{"compound": "GaIr2SrSi", "space_group": "P4/nmm, No. 129", "method": "r²SCAN", "volume [Å³ per atom]": 18.1}
{"compound": "strontium pyrotantalate", "space_group": "Cmcm, No. 63", "method": "r²SCAN", "bulk modulus [GPa]": 141}
{"compound": "TaHf3N", "space_group": "Pm-3m, No. 221", "method": "r²SCAN", "shear modulus [GPa]": 102, "Young's modulus [GPa]": 257}
{"compound": "RuZr3O", "space_group": "Cmcm, No. 63", "method": "r²SCAN", "net magnetic moment [μB per atom]": 0.00}
{"compound": "ZnCa4O5", "space_group": "C2/m, No. 12", "method": "HSE", "computed band gap [eV]": 5.00}
{"compound": "Na2AgAs", "space_group": "Cmcm", "method": "HSE06 with spin-orbit coupling", "computed band gap [eV]": 1.23}
{"compound": "manganese monogermanide", "space_group": "P63/mmc, No. 194", "system": "(20-23) face", "method": "r²SCAN", "work function [eV]": 4.51}
{"compound": "strontium thiocyanate", "space_group": "C2/c, No. 15", "method": "r2SCAN+rVV10", "formation energy [eV per atom]": -0.58}
{"compound": "potassium iodide", "space_group": "Fm-3m, No. 225", "system": "(100) face", "lab value": "KI (Fm-3m): ionisation energy 7.3 eV (photoemission threshold)", "method": "r2SCAN+rVV10", "ionization potential [eV]": 5.95}
{"compound": "As2TeS2", "space_group": "C2/m, No. 12", "method": "r2SCAN+rVV10", "density [g/cm³]": 4.60, "energy above competing phases [meV/atom]": 48, "cohesive energy [eV/atom]": 3.04}
{"compound": "anti-Ruddlesden–Popper Ba4As2O", "method": "r2SCAN+rVV10", "shear modulus [GPa]": 25, "Young's modulus [GPa]": 62}
{"compound": "InZn2Ti2", "space_group": "Cmmm, No. 65", "method": "derived from r2SCAN and from the RPA on formation and cohesion (on r2SCAN's orbitals)", "excess of the RPA's formation energy over the functional's [eV per atom]": 0.032}
{"compound": "ErCoIn5", "space_group": "P4/mmm", "method": "r²SCAN", "formation energy [eV per atom]": -0.29}
{"compound": "Au3LaSr", "space_group": "Cmcm, No. 63", "method": "GGA-PBEsol", "bulk modulus [GPa]": 64}
{"compound": "Al2Fe6B", "space_group": "P-62m, No. 189", "system": "(11-20) face", "method": "r²SCAN", "surface energy [J/m²]": 2.16}
{"compound": "Ag2S3", "space_group": "Fdd2, No. 43", "method": "HSE06, with r2SCAN's spin-orbit correction", "remark": "relaxed again to a c axis 9% shorter than its try's", "computed band gap in the cell [eV]": 2.21}
{"compound": "lizardite (Mg3Si2O9H4)", "space_group": "P31m, No. 157", "method": "r²SCAN", "computed band gap [eV]": 5.08}
{"compound": "AuRbO2", "space_group": "Cmcm, No. 63", "system": "(110) face", "method": "r²SCAN", "ionization potential [eV]": 3.68}
{"compound": "InNaSe2", "space_group": "R-3m, No. 166", "method": "r²SCAN", "density [g/cm³]": 5.10, "energy above competing phases [meV/atom]": -45, "cohesive energy [eV/atom]": 3.14}
{"compound": "SnMg2GeN4", "space_group": "Pc, No. 7", "system": "(110) face", "method": "r²SCAN", "remark": "may be polar", "surface energy [J/m²]": 1.93}
{"compound": "VMgO3", "space_group": "Cmcm, No. 63", "system": "(111) face", "method": "r²SCAN", "surface energy [J/m²]": 0.83}
{"compound": "SnSrLi2Se4", "space_group": "I-42m, No. 121", "method": "HSE", "computed band gap [eV]": 2.62}
{"compound": "Cu3PSe3S", "space_group": "Cm, No. 8", "method": "HSE06, with r2SCAN's spin-orbit correction", "computed band gap in the cell [eV]": 1.46}
{"compound": "BiTlPt2", "space_group": "P-6m2, No. 187", "system": "(11-20) face", "method": "r2SCAN+rVV10", "work function [eV]": 4.45}